Computed values

Task: estimate the PBE result for wurtzite MgSe.
Answer: mean atomic volume 26.9 A^3/atom

Q: What does GFN1-xTB (tight binding) give for In5As4Sb (Cm)?
A: The mean atomic volume is 29.3 A^3/atom.